{"formula": "HfZrTa6Ge4", "sg": "No. 38", "xc": "HSE06 hybrid DFT", "electronic density of states near the Fermi level (within about 0.4 eV) [states/eV per atom]": 0.284}
{"formula": "HfZrVS6", "sg": "No. 146", "case": "same cell size and shape as HfZrVSe6", "xc": "rev-vdW-DF2", "electronic density of states near the Fermi level (within about 0.2 eV) [states/eV per atom]": 0.595, "spin polarization near the Fermi level [%]": 99.49, "maximum local spin moment [μ_B]": 1.078}
{"formula": "AlSe", "sg": "No. 225", "case": "same cell size and shape as InSe", "xc": "DFT (PBEsol)", "electronic density of states near the Fermi level (within about 0.2 eV) [states/eV per atom]": 0.550, "average v_F [10⁵ m/s]": 7.389}
{"formula": "Ru3CoAgAl4", "sg": "Fmm2", "case": "+1.2% biaxial strain in the (001) plane", "xc": "HSE06 hybrid DFT", "spin polarization near the Fermi level [%]": -12.89, "maximum local spin moment [μ_B]": 2.355}